First-principles data

formula, theory, result
trigonal SrZn2As2 (0001)/rhombohedral Sb2Te3 (0001) interface, r2SCAN+rVV10 with HSE06 band edges, barrier height for holes going from SrZn2As2 to Sb2Te3 0.486 eV; barrier height for electrons going from Sb2Te3 to SrZn2As2 1.36 eV
orthorhombic Sr2Si (100)/trirutile MgTa2O6 (101) interface, r2SCAN+rVV10 with HSE06 band edges, barrier height for holes going from Sr2Si to MgTa2O6 4.00 eV; barrier height for electrons going from MgTa2O6 to Sr2Si 0.347 eV
cubic Ge (110)/zinc-blende BeTe (110) interface, r2SCAN+rVV10 with HSE06 band edges, barrier height for holes going from Ge to BeTe 1.11 eV; barrier height for electrons going from BeTe to Ge -0.605 eV
tetragonal Ba2ZnN2 (110)/TiO2 (110) (P42/mnm) interface, r2SCAN+rVV10 with HSE06 band edges, barrier height for holes going from Ba2ZnN2 to TiO2 2.51 eV; barrier height for electrons going from TiO2 to Ba2ZnN2 0.323 eV
layered LiNbO2 (0001)/rock-salt MgO (100) interface, r2SCAN+rVV10 with HSE06 band edges, barrier height for holes going from LiNbO2 to MgO 3.87 eV; barrier height for electrons going from MgO to LiNbO2 -0.465 eV
monoclinic SrNb2O6 (010)/orthorhombic GeSe (001) interface, r2SCAN+rVV10 with HSE06 band edges, barrier height for holes going from SrNb2O6 to GeSe -2.88 eV; barrier height for electrons going from GeSe to SrNb2O6 0.299 eV
rhombohedral KLaO2 (0001)/hexagonal MoTe2 (0001) interface, r2SCAN+rVV10 with HSE06 band edges, barrier height for holes going from KLaO2 to MoTe2 0.227 eV; barrier height for electrons going from MoTe2 to KLaO2 4.15 eV
"β-YSF (0001)/cubic GaAs (111)A interface, lattice match 3", r2SCAN+rVV10 with HSE06 band edges, barrier height for holes going from YSF to GaAs -2.59 eV; barrier height for electrons going from GaAs to YSF -0.358 eV